Calculated properties

* the reaction CH3NH2* → CH3NH* + H* on Si-terminated IrSi(011) (axes b < a < c): harmonic transition-state theory on RPBE//rev-vdW-DF2 log10(k1/s⁻¹), forward step, T = 200 °C 6.4, log10(k1/s⁻¹), forward step, T = 300 °C 7.5, log10(k1/s⁻¹), forward step, T = 400 °C 8.3, base-10 logarithm of the per-site reverse rate constant in s⁻¹ at 300 °C and unit coverages 6.3, log10 of the probability of reaction per surface impingement from the gas at 300 °C -1.9
* the reaction Al(C2H5)3Cl* + Ti(N(CH3)2)2Cl* → Ti(N(CH3)2)2(C2H5)Cl* + Al(C2H5)2Cl* on Al-terminated Al3Ti(110): harmonic transition-state theory on optB88-vdW//rev-vdW-DF2 (remark: the same calculation in rev-vdW-DF2 missed its lab check on barriers; only an estimate, as no saddle converged) base-10 logarithm of the per-site forward rate constant in s⁻¹ at 200 °C and unit coverages -1.0, base-10 logarithm of the per-site forward rate constant in s⁻¹ at 300 °C and unit coverages 1.1, base-10 logarithm of the per-site forward rate constant in s⁻¹ at 400 °C and unit coverages 2.5, base-10 logarithm of the per-site reverse rate constant in s⁻¹ at 300 °C and unit coverages 3.8
* the reaction CH3CH(CH3)OH* → CH3CH(CH2)OH* + H* on Ir(111): harmonic transition-state theory on r²SCAN+rVV10//rev-vdW-DF2 (remark: the same calculation in rev-vdW-DF2 missed its lab check on barriers) log10(k1/s⁻¹), forward step, T = 200 °C 7.0, log10(k1/s⁻¹), forward step, T = 300 °C 7.9, log10(k1/s⁻¹), forward step, T = 400 °C 8.5, base-10 logarithm of the per-site reverse rate constant in s⁻¹ at 300 °C and unit coverages 5.1, log10 of the probability of reaction per surface impingement from the gas at 300 °C -0.2
* dissociation of adsorbed NH2NH into adsorbed NHNH and H on Mo(110): harmonic transition-state theory on RPBE//rev-vdW-DF2 log10(k1/s⁻¹), forward step, T = 200 °C 3.8, log10(k1/s⁻¹), forward step, T = 300 °C 5.5, log10(k1/s⁻¹), forward step, T = 400 °C 6.7, base-10 logarithm of the per-site reverse rate constant in s⁻¹ at 300 °C and unit coverages -1.9
* reaction Al(C2H5)2(dmap)* → Al(C2H5)(dmap)* + C2H5* on Al/Ni-terminated NiAl(110), dmap: 1-dimethylamino-2-propoxide: harmonic transition-state theory on optB88-vdW//rev-vdW-DF2 (remark: the same calculation in rev-vdW-DF2 missed its lab check on barriers) log10(k1/s⁻¹), forward step, T = 200 °C 9.0, log10(k1/s⁻¹), forward step, T = 300 °C 9.6, log10(k1/s⁻¹), forward step, T = 400 °C 10.1, base-10 logarithm of the per-site reverse rate constant in s⁻¹ at 300 °C and unit coverages 9.2, log10 of the probability of reaction per surface impingement from the gas at 300 °C 0.0
* reaction TiF* → Ti* + F* on Si-terminated C54-TiSi2(111) precovered with 8.8 Si per nm², periodic surface cell of 1.36 square nanometres: harmonic transition-state theory on r²SCAN+rVV10//rev-vdW-DF2 (remark: the same calculation in rev-vdW-DF2 missed its lab check on clean surfaces' barriers; the surface itself rearranges; no saddle was found on the path) log10(k1/s⁻¹), forward step, T = 200 °C 3.6, log10(k1/s⁻¹), forward step, T = 300 °C 5.3, log10(k1/s⁻¹), forward step, T = 400 °C 6.5, base-10 logarithm of the per-site reverse rate constant in s⁻¹ at 300 °C and unit coverages 11.3
* process Ti(NH)Cl(a) → Ti(HCl)N(a) at the N/Ti-terminated TiN(100) surface: harmonic transition-state theory on rev-vdW-DF2 (remark: this method missed its lab check on barriers; probably too high; no saddle, and the path may rise further; a reactant or product has no intact minimum) log10(k1/s⁻¹), forward step, T = 200 °C -16.7, log10(k1/s⁻¹), forward step, T = 300 °C -11.3, log10(k1/s⁻¹), forward step, T = 400 °C -7.5
* the reaction Ru(cod)(CO)3* → Ru(cyclo[CCH2CH2CHCHCH2CH2CH])(CO)3* + H* on Ru(0001), cod: 1,5-cyclooctadiene: harmonic transition-state theory on RPBE//rev-vdW-DF2 (remark: a ligand is bound by another atom than usual) log10(k1/s⁻¹), forward step, T = 200 °C 7.2, log10(k1/s⁻¹), forward step, T = 300 °C 8.2, log10(k1/s⁻¹), forward step, T = 400 °C 8.9, base-10 logarithm of the per-site reverse rate constant in s⁻¹ at 300 °C and unit coverages 6.0
* reaction RhCp(CO)2* → Rh(cyclo[CCHCHCHCH])(CO)2* + H* on Rh(111) precovered with 12.7 H per nm², periodic surface cell of 1.57 square nanometres: harmonic transition-state theory on optB88-vdW//rev-vdW-DF2 (remark: the same calculation in rev-vdW-DF2 missed its lab check on clean surfaces' barriers; may be too fast, as any rise to the separated fragments isn't counted) log10(k1/s⁻¹), forward step, T = 200 °C 0.3, log10(k1/s⁻¹), forward step, T = 300 °C 2.5, log10(k1/s⁻¹), forward step, T = 400 °C 4.1, log₁₀ of the reaction probability per gas-surface collision at 300 °C, without blocking by the layer 0.0
* the reaction Rh(CH3)F5* → RhF5* + CH3* on Al/Rh-terminated RhAl(110): harmonic transition-state theory on RPBE//rev-vdW-DF2 (remark: the barrier may be far too high, as the path may not begin at the reactant's lowest pose; only an estimate, as no saddle converged) log10(k1/s⁻¹), forward step, T = 200 °C 0.5, log10(k1/s⁻¹), forward step, T = 300 °C 2.6, log10(k1/s⁻¹), forward step, T = 400 °C 4.0, base-10 logarithm of the per-site reverse rate constant in s⁻¹ at 300 °C and unit coverages -6.4
* CCHC* → CHC* + C* on Ni(111): harmonic transition-state theory on rev-vdW-DF2 (remark: this method missed its lab check on barriers) log10(k1/s⁻¹), forward step, T = 200 °C 0.3, log10(k1/s⁻¹), forward step, T = 300 °C 2.6, log10(k1/s⁻¹), forward step, T = 400 °C 4.2, base-10 logarithm of the per-site reverse rate constant in s⁻¹ at 300 °C and unit coverages 4.0
* the reaction SiClN(CH3)2* → SiN(CH3)2* + Cl* on Si-terminated PtSi(011) (axes b < a < c): harmonic transition-state theory on optB88-vdW//rev-vdW-DF2 (remark: the same calculation in rev-vdW-DF2 missed its lab check on barriers) log10(k1/s⁻¹), forward step, T = 200 °C 6.2, log10(k1/s⁻¹), forward step, T = 300 °C 7.6, log10(k1/s⁻¹), forward step, T = 400 °C 8.5, base-10 logarithm of the per-site reverse rate constant in s⁻¹ at 300 °C and unit coverages 5.1
* the reaction MoCp2* → Mo(cyclo[CCHCHCHCH])(Cp)* + H* on Si-terminated tetragonal MoSi2(112): harmonic transition-state theory on RPBE//rev-vdW-DF2 (remark: the barrier may be too low, as DFT didn't follow the whole path) log10(k1/s⁻¹), forward step, T = 200 °C -1.4, log10(k1/s⁻¹), forward step, T = 300 °C 1.1, log10(k1/s⁻¹), forward step, T = 400 °C 2.8, base-10 logarithm of the per-site reverse rate constant in s⁻¹ at 300 °C and unit coverages -6.8
* *SiCl3 → *SiCl2 + *Cl on Mo3Si(110) (Si-terminated): harmonic transition-state theory on RPBE//rev-vdW-DF2 log10(k1/s⁻¹), forward step, T = 200 °C 8.3, log10(k1/s⁻¹), forward step, T = 300 °C 9.1, log10(k1/s⁻¹), forward step, T = 400 °C 9.7, base-10 logarithm of the per-site reverse rate constant in s⁻¹ at 300 °C and unit coverages 10.4
* reaction AlH2(MeCp)* → AlH2* + (MeCp)* on Al/Sc-terminated Al3Sc(111): harmonic transition-state theory on r²SCAN+rVV10//rev-vdW-DF2 (remark: the same calculation in rev-vdW-DF2 missed its lab check on barriers; DFT didn't follow the whole path) log10(k1/s⁻¹), forward step, T = 200 °C 8.4, log10(k1/s⁻¹), forward step, T = 300 °C 9.2, log10(k1/s⁻¹), forward step, T = 400 °C 9.7, base-10 logarithm of the per-site reverse rate constant in s⁻¹ at 300 °C and unit coverages 2.8, log10 of the probability of reaction per surface impingement from the gas at 300 °C 0.0
* cleavage of hydrogen from surface-bound Si2H6, with SiH3SiH2 and H both staying adsorbed, on tetragonal WSi2(112) terminated by silicon: harmonic transition-state theory on RPBE//rev-vdW-DF2 (remark: the reactant is unbound in this method, so this means little) log10(k1/s⁻¹), forward step, T = 200 °C 8.4, log10(k1/s⁻¹), forward step, T = 300 °C 9.0, log10(k1/s⁻¹), forward step, T = 400 °C 9.4